Simulation summary

Calculations on a surface O atom (bonded to 3 Hf, and to Ta of the adsorbate; 1.2 Å below the adsorbate-free surface's top heavy atom) beside intact adsorbed TaF5 on hydroxylated (-111) face of monoclinic-phase HfO2 bearing 2.3 terminal and 2.3 bridging OH groups per square nanometer (coverage 0.76 × 10¹⁴ cm⁻²) with r²SCAN on r²SCAN+rVV10 geometries (remark: partly dissociated, with a bond stretched by over 18%; a bond of the surface opens) yield a ground-state QTAIM charge of O of -1.31 e and a final-state Bader charge of O, including the core-hole charge of -0.81 e.